Computed values

DFT-r2SCAN gives the complex formed by a vacancy on the In sublattice and a Si substitutional on In in c-In2O3 (charge state -2, on the In site with 6 O neighbors at 2.18 Å and the In site with 6 O neighbors at 2.13–2.23 Å) (remark: such values missed their lab check) a ΔEB(O 1s) w.r.t. perfect bulk (initial-state approx., 1 atom, 3.3 Å from defect center) of -0.32 eV, a ΔEB(O 1s) w.r.t. perfect bulk (initial-state approx., 1 atom, 3.7 Å from defect center) of -1.60 eV and an initial-state EB(defective) − EB(pristine) for O 1s, averaged over 2 atoms 3.9 Å from the defect center of -1.58 eV.
scalar-relativistic MP2 gives an isolated pair of neutral Mg and La atoms (lowest electronic state found, relative to the separate atoms) (remark: not checked against measurements) an energy relative to the separated atoms at R = 1.2 Å of 64.70 eV, an energy relative to the separated atoms at R = 1.3 Å of 46.97 eV, an energy relative to the separated atoms at R = 1.4 Å of 33.71 eV, an energy relative to the separated atoms at R = 1.5 Å of 24.16 eV, an energy relative to the separated atoms at R = 1.6 Å of 17.19 eV and an energy relative to the separated atoms at R = 1.8 Å of 8.986 eV.